First-principles data

According to PBEsol on rescaled r²SCAN geometries, Pᵢ diffusion in TiC (space group No. 225) (stable configuration: substitutional P on the C sublattice plus the ejected C atom) (remark: not checked against measurements; the lowest interstitial has a host atom off its site, which may take a high barrier to reach; in the undisturbed crystal it would dissolve less, bind to vacancies more strongly and perhaps move faster; a lower path may have been missed; reaching this path from the most stable site may cost more) has a migration barrier for diffusion in three dimensions (without zero-point energy) of 3.71 eV and a migration barrier for diffusion in three dimensions (with zero-point energy from r2SCAN) of 3.71 eV.